Computed values

According to DD-PBE0, interstitial hydrogen in amorphous InGaZnO4 quenched at 270 K/ps (mean across samples) (remark: a learned potential made the glass; the activation energy is too high, to judge by measurements) has a macroscopic migration barrier, highest saddle on the easiest long-range path minus deepest-site energy, q = +1 of 1.40 eV.

According to B2GP-PLYP-D3(BJ)//ωB97X-D3(BJ), the loss of O⁻ from CrO2F2 on gas-phase electron attachment to leave neutral CrOF2 (remark: not checked against measurements; the double hybrid and the other functionals disagree; spin-contaminated) has a 0 K thermochemical threshold energy of 4.67 eV.

According to scalar-relativistic PBE0, a free pair of neutral cadmium and tantalum atoms (collision: head-on, energy: CM frame, electronic state: lowest found) (remark: not checked against measurements) has a r_min(E = 300 eV) of 0.967 Å, a r_min(E = 1000 eV) of 0.730 Å and a r_min(E = 3000 eV) of 0.538 Å.

At the r2SCAN+rVV10 level, w-AlN with 6.25% Si and 2.08% compensating vacancies on the cation sublattice ((0001) film, εxx = εyy = +2%, single SQS cell (Al44Si3N48)) shows a cell volume normalized per cation site of 21.18 Å³, a ratio of the c to the a lattice parameter of 1.555, a mean internal coordinate u of 0.3871 and an average biaxial film stress σf (compressive negative) of 8.7 GPa.

At the PBEsol (partly with r2SCAN force constants) + T-matrix level, a Co substitutional on B (Co_B) in zinc-blende boron phosphide (charge state +1, 1 unpaired electron) (remark: not checked against measurements; leaves out scattering by the defect's spin or reorientation; rough, as its spin state depends on the k-points) shows a phonon-scattering resonance frequency f_res of 2.9 THz.

At the transition-state theory on rev-vdW-DF2//r2SCAN+rVV10 level, the reaction O-H* + hexyne → O-(hexyne·H)* (hexyne = 3-hexyne) on TiN(111) capped by 1 ML O in the next-layer N positions, with one in three O bearing H (0.93 nm² periodic slab, gas held at 10 Pa) (remark: this method missed its lab check on sticking probabilities; a higher saddle may lie on the way; its electronic state is in doubt) shows an Arrhenius activation energy referenced to the adsorbed state at 250 °C of 0.78 eV, a decadic logarithm of the rate coefficient in s⁻¹ for reaction out of the adsorbed state at 250 °C of 5.0, a log10 of the reverse rate constant in s⁻¹ at 250 °C of 1.7 and a log10 of forward reaction events per site per second at 250 °C, disregarding the reverse reaction of -1.3.

According to r2SCAN ΔSCF on r2SCAN+rVV10 geometries, an S atom (bonded to H and C, and to Cu of the surface) of intact adsorbed BuSH on bare Cu(111) surface (at a coverage of 1.14/nm²) (remark: not checked against measurements) has a core-level S 2p3/2 binding-energy shift (relative to S bonded to H and C in gaseous BuSH, after adding the adsorbate-free surface's work function) of -0.56 eV, an initial-state part of the S 2p3/2 shift (relative to S bonded to H and C in gaseous BuSH, after adding the adsorbate-free surface's work function) of 2.26 eV and a final-state (screening) part of the S 2p3/2 shift (relative to S bonded to H and C in gaseous BuSH, after adding the adsorbate-free surface's work function) of -2.82 eV.

According to HSE06-D3(BJ)//r2SCAN+rVV10, a full inhibitor layer of HCOOH (bound by HCOOH + OH* → CHO2* + H2O) on methylated amorphous SiO2 (a model of SiOCH), with 2.8 Si-CH3 and 1.4 OH per nm² (1.45 nm² cell, 1.4 molecules per nm²) (remark: r2SCAN+rVV10 missed its lab check on layers' densities and losses; another form might fill its gaps; one patch of a glass that a learned potential made; the full layer is unfavourable at 200 °C and 100 Pa; the slab may have a lower form) has an average ΔE of reaction per molecule of 0.32 eV and a reaction energy for returning the most weakly bound molecule to the layer of 0.55 eV.

According to r2SCAN+rVV10, a polar o-phase (Pca21) Hf0.5Zr0.5O2 (001) film with 6 layers of metal ions and vacuum on both sides (P ∥ c, alternating Hf/Zr planes, 1 H2O(ads) per face and 1 H⁺ moved (P+ face → P− face) per 26 Å²) (remark: not checked against measurements) has a surface stress f along the 5.04 Å cell axis (f > 0 for tension) of 0.89 N/m, an in-plane surface stress normal to the 5.04 Å lattice vector (positive = tensile) of -0.48 N/m and a magnitude of the shear component of the surface stress along the 5.04 Å axis of 2.24 N/m.

At the LAK on r2SCAN geometries level, an O atom (bonded to 1 In and 3 Zn; 3.10 Å from the defect) at an O vacancy holding one H (charge +1; as H on metal; the missing O was bonded to 1 In and 3 Zn; nearest metals Zn at 1.9 Å, Zn at 2.0 Å, Zn at 2.2 Å, In at 2.4 Å and Zn at 3.0 Å) in a-InZnO (In:Zn = 1:1) (remark: such values missed their lab check; a learned potential made the glass) shows a NQCC C_Q for ¹⁷O of 2.38 MHz.

At the ωB97X-D3(BJ) level, gaseous GeCl4(PMe3) (name: tetrachloro(trimethylphosphine)germanium) shows a largest Cl–Ge–P bond angle of 180 deg.

At the CCSD(T)//ωB97X-D3(BJ) level, the gas-phase dissociation Sb(SiMe3)2 → Sb(SiMe3) + SiMe3 (remark: not checked against measurements) shows a ΔE_diss(0 K) of 2.48 eV.

According to rev-vdW-DF2//r2SCAN+rVV10, the reaction Hf* + 4 F* + PMe3(g) → Hf vacancy + HfF4(PMe3)(g) at a top Hf atom (originally bonded to 5 F and 1 O) on am-HfO2 with 6.7 F per nm² of surface (cell area 1.19 nm²) (remark: not checked against measurements; one patch of a glass that a learned potential made; the surface is metastable, as it has a lower form) has an energy of the overall reaction per atom removed of 2.55 eV.

According to harmonic transition-state theory on r2SCAN+rVV10//rev-vdW-DF2, the surface dissociation step H2(ad) → 2 H(ad) on rhodium(211) (remark: the same calculation in rev-vdW-DF2 missed its lab check on barriers; it probably has a faster way to split; the slab's lower magnetic state isn't used) has a log10 of the forward rate constant in s⁻¹ at 200 °C of 13.0, a log10 of the forward rate constant in s⁻¹ at 300 °C of 13.1, a log10 of the forward rate constant in s⁻¹ at 400 °C of 13.1, a log₁₀(k_−1/s⁻¹), reverse step, per site with θ = 1 for each reacting adsorbate, T = 300 °C of 8.2 and a reactive sticking coefficient at 300 °C (log10) of 0.0.

According to DFT (r2SCAN), a Ru substitutional on Al (Ru_Al) in monoclinic GaAl7N8 (space group Cm) (chemically ordered alloy, 4b site, 4 N neighbors, mean bond length 1.89 Å) has a Bader charge on Ru for defect charge state q = +3 of 1.65 e, a Bader charge on Ru for defect charge state q = +2 of 1.47 e, a Bader charge on Ru for defect charge state q = +1 of 1.26 e, a Bader charge on Ru for defect charge state q = 0 of 1.03 e and a Bader charge on Ru for defect charge state q = -2 of 0.36 e.

According to LAK on r2SCAN geometries, an O atom (bonded to 2 In and 1 Zn at 1.99 to 2.09 Å) in amorphous In-Ga-Zn oxide (In:Ga:Zn = 3:1:1) (defect-free, quenched sample 2) (remark: such values missed their lab check; a learned potential made the glass; the sign means little, as η is near 1) has a NQCC C_Q for ¹⁷O of -2.37 MHz.

At the DFT-LDA level, CaTiO3 (perovskite, 8 f.u.) with Nb-for-Ti substitution (×2) and Ca vacancy (×1) (stress-free P1 cell, most stable ordering found, pseudocubic frame with a ≤ b ≤ c) (remark: not checked against measurements; includes local shifts around the defects) shows a mean Ti polar displacement ⟨ua⟩ of 0.012 Å, a mean Ti polar displacement ⟨ub⟩ of 0.042 Å and an average polar displacement of Ti along c of 0.075 Å.

At the rev-vdW-DF2 on r2SCAN+rVV10 geometries level, one NH3 molecule in hydrogenated amorphous silicon nitride (SiN:H) with 20% H (modelled as Si44N62H26) (remark: not checked against measurements; the glass is a bond-switching model; for the intact gas, which may also react with the glass; in some cells a lower path may be missing, or counted from a lower form of the glass) shows a median diffusion barrier over 5 cells (highest point on the lowest-barrier path through the glass, relative to the lowest-energy site) of 2.49 eV.

At the r2SCAN+rVV10//rev-vdW-DF2 level, the ligand detachment step Ni(CH3C(O)CHC(CH2)O)(CH3COCHCOCH3)* → Ni(CH3COCHCOCH3)* + CH3C(O)CHC(CH2)O* on Ni(111) (acac: acetylacetonate) (remark: the same calculation in rev-vdW-DF2 missed its lab check; its magnetic state may differ from rev-vdW-DF2's) shows an activation energy from the adsorbed reactant of 1.06 eV.

According to rev-vdW-DF2, CH3N(CH)CH3* → CH3N(C)CH3* + H* on Co(0001) (remark: not checked against measurements) has an energy of reaction with all species adsorbed separately of -0.71 eV.

According to r2SCAN+rVV10, one Ti atom on free-standing monolayer 1H-MoS2 with one S vacancy in the upper face, at 6% biaxial tension (at its deepest site) has an out-of-plane position relative to the sheet center plane of 1.08 Å, an atoms-in-molecules (AIM) charge on Ti of 1.24 e, a Hirshfeld moment on Ti of 0.00 μ_B, a spin moment of the whole cell (N↑ − N↓) of 0 μ_B, a nearest-neighbor Ti–S distance of 2.49 Å and a nearest-neighbor Ti–Mo distance of 2.60 Å.

At the r2SCAN+rVV10//rev-vdW-DF2 level, SiH2I2* → SiHI2* + H* on the Si-terminated tetragonal MoSi2(112) surface (remark: not checked against measurements) shows an energy of reaction with all species adsorbed separately of -1.36 eV.

According to RPBE on rescaled r2SCAN geometries, one oxygen atom introduced into the amorphous Ru50Ta50 structure (in one cell, at the most stable site, with nearby atoms Ta 2.07, Ta 2.11, Ta 2.12, Ta 2.27, Ta 2.29 Å away, without zero-point energy) (remark: not checked against measurements; a learned potential made the glass) has a solution energy Es per dissolved atom at the energetically preferred site, from O2 gas (spin S = 1) of -2.73 eV.

According to HSE06 on r2SCAN geometries, a Zn atom (bonded to 4 O; 3.56 Å from the defect) at an O vacancy holding two H (charge +2; as one H on metal and a hydroxyl; the missing O was bonded to 2 Ga and 1 Zn; nearest metals Ga at 1.4 Å, Zn at 1.9 Å, Ga at 2.3 Å, Zn at 3.6 Å and Zn at 3.6 Å) in amorphous Ga-Zn oxide (Ga:Zn = 1:5) (remark: such values missed their lab check; a learned potential made the glass; includes a lasting rearrangement of the glass) has a ⁶⁷Zn NQCC (C_Q) of -30.2 MHz.